Calculated properties

bixbyite In$_2$O$_3$ [Ia$\bar{3}$], zinc-for-indium substitution, charge state +1, S = 1, In site with 6 O neighbors at 2.19 Å on average, approximate C2 symmetry by PBEsol on HSE06 geometries (remark: a lower, rearranged state exists) => net spin magnetization summed over all In sites -0.04 electrons, net spin magnetization summed over all O sites 1.99 electrons, net spin magnetization summed over all Zn sites 0.04 electrons
diamond cubic Si, interstitial silicon complexed with an indium substitutional, charge state 0, total spin 1/2, point group approx. Cs by HSE06 (remark: probably depends on the cell's size) => net spin magnetization summed over all In sites 0.03 electrons, net spin magnetization summed over all Si sites 0.97 electrons
ZB InP, interstitial indium, net charge +2, spin state S = 1/2, defect symmetry ~Td by HSE06 => net spin magnetization summed over all In sites 0.57 electrons, net spin magnetization summed over all P sites 0.43 electrons